Ag(110)–GaS monolayer interface by r²SCAN+rVV10 → change of vacuum level on adding the sheet -0.230 eV